Within AM05, AlRhTi<sub>2</sub> in No. 123 is found to have a formation energy per atom of -0.56 eV/atom. Sc2TiMnAu8 in I4/mmm was studied in GGA-PBEsol, where its speed of sound (shear waves, polycrystal) equals 1.795 km/s and its Debye characteristic temperature from elastic data equals 233.7 K. PtTa in No. 38 (cell parameters taken from MoPt) was studied in AM05, where its mean density of states in a window of roughly ±0.2 eV centred on E<sub>F</sub> equals 0.919 states/eV per atom. Within optB86b-vdW, CdAl4N4Te in R3m (remark: doubtful: it includes the strain energy of another functional's geometry) is found to have a formation energy per atom of -1.11 eV/atom. Within HSE, CdLaMgSc in No. 216 (ε_[100] = +2%, uniaxial) is found to have a computed energy gap of 0.00 eV. GePt<sub>5</sub> in No. 2 was studied in HSE12s, where its mean density of states in a window of roughly ±0.4 eV centred on E<sub>F</sub> equals 0.562 states/eV per atom. Within HSE, PbTa2O6 in C2/m is found to have a lowest Γ-point phonon frequency excluding acoustic modes (imaginary reported as negative) of 38.26 cm^-1. KSe<sub>3</sub>Sn in No. 2 was studied in r²SCAN, where its static k value equals 11.6. MgO<sub>6</sub>SeSn in No. 149 was studied in LDA, where its electron effective mass equals 0.34 m_0. AgPd in No. 129 (2:2 superlattice) was studied in r²SCAN, where its ρ<sub>ph</sub>(300 K) in the ab plane equals 3.754 micro-ohm cm, its c-axis electron-phonon resistivity at 300 K equals 3.877 micro-ohm cm, its dimensionless electron–phonon coupling λ<sub>el</sub>-ph equals 0.141 and its electron mean free path (EMFP) at 300 K equals 29.82 nm. Within SCAN, Ge<sub>4</sub>Si<sub>2</sub>W<sub>3</sub> in No. 21 is found to have a mean density of states in a window of roughly ±0.2 eV centred on E<sub>F</sub> of 0.128 states/eV per atom. MgTe in No. 156 was studied in r2SCAN+D3(BJ)+SOC, where its computed energy gap equals 2.97 eV. When MgTe (phase not stated) is measured, the band gap is 3.5 eV (approximate). Within GGA-PBEsol, Be<sub>3</sub>Mg<sub>3</sub>Se<sub>4</sub>Te<sub>2</sub> in No. 156 is found to have a Debye characteristic temperature from elastic data of 272.3 K. HfPd<sub>2</sub>Si<sub>4</sub>V in No. 123 was studied in LDA, where its volume equals 13.9 A^3/atom. Within GGA-PBEsol, C<sub>6</sub>MgN<sub>6</sub>O<sub>6</sub>Sr<sub>2</sub> in No. 148 is found to have a formation energy per atom of -1.29 eV/atom. Within r²SCAN, WO2 in Fm-3m (remark: without LO-TO splitting) is found to have a highest-frequency Γ mode without LO–TO splitting of 553 cm^-1. Within PBEsol+D3(BJ), BaMgSe<sub>2</sub> in No. 8 is found to have a volume of 25.6 A^3/atom. O<sub>3</sub>ScY in No. 194 was studied in GGA-PBEsol, where its computed lowest direct bandgap equals 3.232 eV. O<sub>8</sub>Si<sub>3</sub>W in No. 71 was studied in MS-B86bl (remark: doubtful: the gap is so narrow that the bands may be crossed or inverted), where its computed energy gap equals 0.02 eV. Within r²SCAN, Y2LuAuZn2 in P-3m1 is found to have a mean density of states in a window of roughly ±0.2 eV centred on E<sub>F</sub> of 0.611 states/eV per atom. Within PET-OMat-S (machine-learned potential), Sc<sub>2</sub>Te in No. 139 (under biaxial strain of +1.5% in the (001) plane) is found to have a volume of 23.3 A^3/atom. Within PET-MAD-S 1.6 (machine-learned potential), YAu2Al2 in I4/mmm is found to have a bulk modulus B<sub>0</sub> of 107 GPa. Within PET-OMat-S (machine-learned potential), As<sub>4</sub>La<sub>2</sub>Ni<sub>3</sub>Pd in No. 21 is found to have a volume of 18.1 A^3/atom. Within SevenNet-0 (machine-learned potential), ZrV2C2 in R-3m is found to have a volume of 12.1 A^3/atom. Al<sub>2</sub>InNP<sub>2</sub> in No. 119 (applied [100]–[001] shear of +0.75%) was studied in r²SCAN, where its computed energy gap equals 0.68 eV. Within PET-OMat-S (machine-learned potential), CoPtGe in F-43m (on the lattice of RhPtGe) is found to have a lowest Γ-point phonon frequency excluding acoustic modes (imaginary reported as negative) of 154.5 cm^-1. Within GGA-PBEsol, GaLaNPd in No. 129 is found to have a bulk modulus B<sub>0</sub> of 125 GPa. Within r²SCAN, La2Cu2I in P-6m2 is found to have a ρ(300 K) of 92.6 micro-ohm cm. AlCo<sub>2</sub>Ge<sub>2</sub> in No. 164 (under biaxial strain of -2% in the (0001) plane) was studied in HSEsol+SOC, where its computed energy gap equals 0.00 eV. HfN<sub>2</sub>OZr in No. 107 was studied in GGA-PBEsol, where its static k value equals 13.9. Hg<sub>2</sub>LiS<sub>4</sub>Tl in No. 121 was studied in TM, where its volume equals 24.5 A^3/atom. Within GGA-PBEsol, Al<sub>4</sub>Mg<sub>4</sub>MnRu<sub>3</sub> in No. 71 is found to have a mean interatomic distance between manganese and its 10 nearest neighbouring atoms of 2.682 Å.